Simulation summary

When ZnCd2Te3 (space group Imm2, no. 44) (temperature: 300) is calculated with Boltzmann equation in r2SCAN+rVV10, the mean lattice thermal conductivity at 300 K by the Boltzmann equation in r2SCAN is 4.46 W/(m K), the lattice thermal conductivity in r2SCAN with dispersion forces at 300 K in the worst direction is 4.08 W/(m K), the ratio of the lattice thermal conductivity in r2SCAN with dispersion forces at 300 K in the best direction to that in the worst is 1.17, the mean width of the phonons, as a share of their frequency, in r2SCAN with dispersion forces at 300 K is 1.9 % and the share of the lattice thermal conductivity that is tunnelling between modes at 300 K by the Boltzmann equation in r2SCAN is 1.69 %.